Q: What does vdW-DF-cx give for AgCrSeTe [R3m]?
A: The magnetic moment per atom is 0.75 μ_B/atom.

Task: estimate the vdW-DF-C09 result for a (0001) film of Co (about 14 Å thick, with Fe for the outermost Co).
Answer: magnetic moment per atom 1.85 μ_B/atom

Q: What does RPBE give for HfZrFe4 [P-6m2]?
A: The magnetic moment per atom is 0.98 μ_B/atom.

Task: estimate the r2SCAN result for Mn12Si3Ge [Pm-3m].
Answer: magnetic moment per atom 1.78 μ_B/atom

Task: estimate the LDA result for the (0001) surface of ilmenite NiTiO3 [R-3] (18.1 Å film).
Answer: magnetic moment per atom 0.38 μ_B/atom

Q: What does PBEsol+U give for VCrO2Cl2 [Pmm2]?
A: The magnetic moment per atom is 0.83 μ_B/atom.

Q: What does rVV10 give for FeOCl [Pmmn] (remark: not the ground state)?
A: The magnetic moment per atom is 1.32 μ_B/atom.

Q: What does LDA give for a (311)-oriented slab of Pd (thickness ≈ 10 Å, Co substituted for the outermost Pd)?
A: The magnetic moment per atom is 0.73 μ_B/atom.